tetragonal Al4SnSb (aluminum tin antimonide) [P4/mmm, tetragonal] | LDA | D(E) averaged from about 0.2 eV below to about 0.2 eV above E_F 0.455 states/eV per atom
orthorhombic CsH2I [Pmmn, orthorhombic] | PBEsol+D3(BJ) | lowest optical-branch frequency at the BZ center (negative for an imaginary mode) -194.6 1/cm
Fe2Pd2Al [R-3m], on the lattice of Fe2Co2Al | r²SCAN | D(E) averaged from about 0.2 eV below to about 0.2 eV above E_F 0.591 states/eV per atom | spin polarisation of the electronic states near the Fermi level -49.08 % | largest local spin magnetic moment μ_spin 2.753 μB
CrCo2In [Fm-3m], on the lattice of TiCo2In | PBEsol+DMFT | maximum long-time d-shell magnetic moment in the paramagnetic phase 3.470 μB | instantaneous d-shell moment (maximum over sites) 3.738 μB
monoclinic Lu3CuAg2O6 (lutetium copper silver oxide) [C2/m, monoclinic] | PBEsol | formation energy per atom -2.3 eV/atom
orthorhombic ordered K0.75Rb0.25Cl [Cmmm, orthorhombic] | PBEsol | lowest optical-branch frequency at the BZ center (negative for an imaginary mode) 51.92 1/cm | orientationally averaged electronic relative permittivity ε_r,∞ 2.386 | direction-averaged n(0) 1.545
monoclinic Sc2Hf2O7 (scandium hafnium oxide) [C2/m, monoclinic] | PBEsol | static dielectric constant κ 14
trigonal CdZn5S4Te2 [P3m1, trigonal], using the MgZn5S4Te2 cell parameters | r²SCAN (remark: doubtful: the gap is so narrow that the bands may be crossed or inverted) | calculated band-gap energy 0.1 eV